Calculated properties

Within HSE06 hybrid DFT, In<sub>6</sub>GaP<sub>7</sub> (R3) is found to have a calculated smallest valence-to-conduction band gap at the same k-point of 1.563 eV and a direction-averaged hole mass m<sub>h</sub> (harmonic mean) of 0.191 m_e.
Within M08-HX, Cs2TiBr4I2 (C2/m) (on the lattice of Rb2TiBr4I2) is found to have a calculated VBM–CBM gap of 5.06 eV. When unstrained Cs2TiBr4I2 (phase not stated) is measured, the band gap is 1.38 eV.
Within PBEsol+DMFT, spinel ZnTi<sub>2</sub>O<sub>4</sub> (ε<sub>biax</sub> = +1% in the (111) plane) is found to have a largest long-lived d-shell local moment in the paramagnetic state of 0.426 μB, a largest instantaneous d-electron local moment of 1.358 μB and a m*/m<sub>band</sub> of 1.734.
Within r2SCAN meta-GGA, Y2ScInN4 (Cmmm) is found to have a calculated VBM–CBM gap of 1.28 eV.
Within rev-vdW-DF2, Pb<sub>3</sub>Zn<sub>2</sub>S<sub>5</sub> (R3m) is found to have an E<sub>f</sub> of -0.67 eV atom⁻¹.
Within LDA (VWN), SrCaFeGeO<sub>6</sub> (F-43m) is found to have a net magnetization of 0.36 μB/atom.
YSc4AlN6 (P2/m) was studied in PET-MAD-S 1.6 (machine-learned potential) (remark: without LO-TO splitting), where its maximum zone-center phonon frequency (no LO-TO splitting) equals 701 cm⁻¹.
Within AK13, cubic KNbO<sub>3</sub> is found to have a calculated smallest valence-to-conduction band gap at the same k-point of 2.574 eV.